unimolecular rate theory on PBE0-D3(BJ) predicts that gaseous Al(MeCp)(CH3)2 (10 Pa in 100 Pa of N2) (remark: the same calculation in ωB97M-V missed its lab check on main-group rates) has a log10 of an upper bound on the total one-step unimolecular decomposition rate in s⁻¹ (100 °C) of -13.1, a log10 of an upper bound on the total one-step unimolecular decomposition rate in s⁻¹ (200 °C) of -7.5, a log10 of an upper bound on the total one-step unimolecular decomposition rate in s⁻¹ (300 °C) of -3.9, a log10 of an upper bound on the total one-step unimolecular decomposition rate in s⁻¹ (400 °C) of -1.3 and a temperature at which an upper bound on the total one-step unimolecular decomposition rate reaches 0.01 s⁻¹ of 370 °C.

unimolecular rate theory on PBE0-D3(BJ) predicts that gaseous Si(CH3)3(N(CH3)2) (10 Pa in 100 Pa of N2) (remark: the same calculation in ωB97M-V missed its lab check on main-group rates; faster routes may be missing) has a log10 of an upper bound on the total one-step unimolecular decomposition rate in s⁻¹ (100 °C) of -28.0, a log10 of an upper bound on the total one-step unimolecular decomposition rate in s⁻¹ (200 °C) of -17.9, a log10 of an upper bound on the total one-step unimolecular decomposition rate in s⁻¹ (300 °C) of -11.4, a log10 of an upper bound on the total one-step unimolecular decomposition rate in s⁻¹ (400 °C) of -6.8 and a temperature at which an upper bound on the total one-step unimolecular decomposition rate reaches 0.01 s⁻¹ of 550 °C.

unimolecular rate theory on CCSD(T)//PBE0-D3(BJ) predicts that gaseous Cu(P(CH3)3)Cp (10 Pa in 100 Pa of N2) (remark: the same calculation in ωB97M-V missed its lab check on main-group rates) has a log10 of an upper bound on the total one-step unimolecular decomposition rate in s⁻¹ (100 °C) of -13.8, a log10 of an upper bound on the total one-step unimolecular decomposition rate in s⁻¹ (200 °C) of -6.9, a log10 of an upper bound on the total one-step unimolecular decomposition rate in s⁻¹ (300 °C) of -2.4, a log10 of an upper bound on the total one-step unimolecular decomposition rate in s⁻¹ (400 °C) of 0.7 and a temperature at which an upper bound on the total one-step unimolecular decomposition rate reaches 0.01 s⁻¹ of 310 °C.

unimolecular rate theory on ωB97M-V//PBE0-D3(BJ) gives gaseous Rh(acac)(cod) (10 Pa in 100 Pa of N2, acac: acetylacetonate, cod: 1,5-cyclooctadiene) (remark: this method missed its lab check on main-group rates; faster routes may be missing) a log10 of an upper bound on the total one-step unimolecular decomposition rate in s⁻¹ (100 °C) of -21.2, a log10 of an upper bound on the total one-step unimolecular decomposition rate in s⁻¹ (200 °C) of -12.1, a log10 of an upper bound on the total one-step unimolecular decomposition rate in s⁻¹ (300 °C) of -6.2, a log10 of an upper bound on the total one-step unimolecular decomposition rate in s⁻¹ (400 °C) of -2.0 and a temperature at which an upper bound on the total one-step unimolecular decomposition rate reaches 0.01 s⁻¹ of 405 °C.

unimolecular rate theory on PBE0-D3(BJ) gives gaseous Ni(CH2CHCH2)2 (10 Pa in 100 Pa of N2) (remark: the same calculation in ωB97M-V missed its lab check on main-group rates; the fastest channel needs a change of spin, so may be far slower) a log10 of an upper bound on the total one-step unimolecular decomposition rate in s⁻¹ (100 °C) of -18.7, a log10 of an upper bound on the total one-step unimolecular decomposition rate in s⁻¹ (200 °C) of -11.0, a log10 of an upper bound on the total one-step unimolecular decomposition rate in s⁻¹ (300 °C) of -6.0, a log10 of an upper bound on the total one-step unimolecular decomposition rate in s⁻¹ (400 °C) of -2.5 and a temperature at which an upper bound on the total one-step unimolecular decomposition rate reaches 0.01 s⁻¹ of 415 °C.

unimolecular rate theory on CCSD(T)//PBE0-D3(BJ) gives gaseous SiI3N(C(CH3)(NCH3))(CH3) (10 Pa in 100 Pa of N2) (remark: the same calculation in ωB97M-V missed its lab check on main-group rates; faster routes may be missing) a log10 of an upper bound on the total one-step unimolecular decomposition rate in s⁻¹ (100 °C) of -20.4, a log10 of an upper bound on the total one-step unimolecular decomposition rate in s⁻¹ (200 °C) of -12.4, a log10 of an upper bound on the total one-step unimolecular decomposition rate in s⁻¹ (300 °C) of -7.2, a log10 of an upper bound on the total one-step unimolecular decomposition rate in s⁻¹ (400 °C) of -3.5 and a temperature at which an upper bound on the total one-step unimolecular decomposition rate reaches 0.01 s⁻¹ of 450 °C.

unimolecular rate theory on PBE0-D3(BJ) predicts that gaseous WOBr4 (10 Pa in 100 Pa of N2) (remark: the same calculation in ωB97M-V missed its lab check on main-group rates) has a log10 of an upper bound on the total one-step unimolecular decomposition rate in s⁻¹ (100 °C) of -11.6, a log10 of an upper bound on the total one-step unimolecular decomposition rate in s⁻¹ (200 °C) of -6.0, a log10 of an upper bound on the total one-step unimolecular decomposition rate in s⁻¹ (300 °C) of -2.6, a log10 of an upper bound on the total one-step unimolecular decomposition rate in s⁻¹ (400 °C) of -0.4 and a temperature at which an upper bound on the total one-step unimolecular decomposition rate reaches 0.01 s⁻¹ of 325 °C.

unimolecular rate theory on ωB97M-V//PBE0-D3(BJ) predicts that gaseous iPr-dad (10 Pa in 100 Pa of N2, iPr-dad: 1,4-diisopropyl-1,4-diazabutadiene) (remark: this method missed its lab check on main-group rates; faster routes may be missing) has a log10 of an upper bound on the total one-step unimolecular decomposition rate in s⁻¹ (100 °C) of -21.5, a log10 of an upper bound on the total one-step unimolecular decomposition rate in s⁻¹ (200 °C) of -12.8, a log10 of an upper bound on the total one-step unimolecular decomposition rate in s⁻¹ (300 °C) of -7.1, a log10 of an upper bound on the total one-step unimolecular decomposition rate in s⁻¹ (400 °C) of -3.0 and a temperature at which an upper bound on the total one-step unimolecular decomposition rate reaches 0.01 s⁻¹ of 430 °C.

unimolecular rate theory on CCSD(T)//PBE0-D3(BJ) gives gaseous Ru(CH2CHCHCH2)(CO)3 (10 Pa in 100 Pa of N2) (remark: the same calculation in ωB97M-V missed its lab check on main-group rates) a log10 of an upper bound on the total one-step unimolecular decomposition rate in s⁻¹ (100 °C) of -4.4, a log10 of an upper bound on the total one-step unimolecular decomposition rate in s⁻¹ (200 °C) of 0.4, a log10 of an upper bound on the total one-step unimolecular decomposition rate in s⁻¹ (300 °C) of 3.5, a log10 of an upper bound on the total one-step unimolecular decomposition rate in s⁻¹ (400 °C) of 5.2 and a temperature at which an upper bound on the total one-step unimolecular decomposition rate reaches 0.01 s⁻¹ of 145 °C.

unimolecular rate theory on ωB97M(2)//PBE0-D3(BJ) predicts that gaseous Ru(chd)(CO)3 (10 Pa in 100 Pa of N2, chd: 1,3-cyclohexadiene) (remark: the same calculation in ωB97M-V missed its lab check on main-group rates; faster routes may be missing) has a log10 of an upper bound on the total one-step unimolecular decomposition rate in s⁻¹ (100 °C) of -5.7, a log10 of an upper bound on the total one-step unimolecular decomposition rate in s⁻¹ (200 °C) of -0.6, a log10 of an upper bound on the total one-step unimolecular decomposition rate in s⁻¹ (300 °C) of 2.7, a log10 of an upper bound on the total one-step unimolecular decomposition rate in s⁻¹ (400 °C) of 4.9 and a temperature at which an upper bound on the total one-step unimolecular decomposition rate reaches 0.01 s⁻¹ of 170 °C.

unimolecular rate theory on CCSD(T)//PBE0-D3(BJ) predicts that gaseous cyclo[CH(CH3)CH2CH2CH2CH2CH2] (10 Pa in 100 Pa of N2) (remark: the same calculation in ωB97M-V missed its lab check on main-group rates; faster routes may be missing) has a log10 of an upper bound on the total one-step unimolecular decomposition rate in s⁻¹ (100 °C) of -32.6, a log10 of an upper bound on the total one-step unimolecular decomposition rate in s⁻¹ (200 °C) of -21.6, a log10 of an upper bound on the total one-step unimolecular decomposition rate in s⁻¹ (300 °C) of -14.4, a log10 of an upper bound on the total one-step unimolecular decomposition rate in s⁻¹ (400 °C) of -9.4 and a temperature at which an upper bound on the total one-step unimolecular decomposition rate reaches 0.01 s⁻¹ of 630 °C.

unimolecular rate theory on PBE0-D3(BJ) gives gaseous CHCCHO (10 Pa in 100 Pa of N2) (remark: the same calculation in ωB97M-V missed its lab check on main-group rates; faster routes may be missing) a log10 of an upper bound on the total one-step unimolecular decomposition rate in s⁻¹ (100 °C) of -31.8, a log10 of an upper bound on the total one-step unimolecular decomposition rate in s⁻¹ (200 °C) of -21.9, a log10 of an upper bound on the total one-step unimolecular decomposition rate in s⁻¹ (300 °C) of -15.6 and a log10 of an upper bound on the total one-step unimolecular decomposition rate in s⁻¹ (400 °C) of -11.3.